Simulation summary

formula	space group	theory	width of the photon-energy range with hyperbolic dispersion [eV]	absorptive part ε2 of the interband dielectric function averaged from 800 to 2500 nm
NiAu₄Zn₅	P4/mmm	r2SCAN	0.00	23
AgZnAl₂	P4mm	r2SCAN	0.00	41